First-principles data

Task: estimate the HSEsol result for Zn4BeS4Te (R3m).
Answer: volume per atom 19.9 Å³ per atom